First-principles data

| formula | symmetry | case | theory | remark | result |
|---|---|---|---|---|---|
| (11-20)-oriented ordered InAs0.5Sb0.5 surface | P3m1 | 8.9 Å film | CHGNet 0.3.0 (machine-learned potential) | - | surface energy per unit area 0.13 J/m^2 |
| MgCd3Zn2O6 | P3m1 | - | PBE+D3(BJ) | - | conduction-band effective mass 0.16 m_e |
| Al2GaP2As | Imm2 | neutral Ga-on-As antisite, 30-atom cell | PBEsol | doubtful: the moment doesn't fit the electron count, so bands are partly filled on this k-mesh | total spin moment per cell 0.642 Bohr magnetons; largest atomic spin magnetic moment 0.091 Bohr magnetons |
| MnNiP | Pnma | (010) surface, 3.4 Å film | PET-OMat-S (machine-learned potential) | - | surface energy per unit area 1.68 J/m^2 |